DFT results

| Formula | Symmetry | Method | Mean electronic relative permittivity | Long-wavelength refractive index (mean over directions) |
|---|---|---|---|---|
| Al2GaInS6 | R3 | GGA-PBEsol | 8.618 | 2.936 |